Computed values

Compound  System  Theory  Mean bond length from Ga to F [Å]  Mean bond length from Ga to water [Å]  Number of hydrogen bonds donated to the outer waters  Number of hydrogen bonds accepted from the outer waters
[GaF(H2O)5]²⁺(aq)  octahedral, singlet  B3LYP-D4/C-PCM with 12 explicit outer waters  1.899  2.002  10  2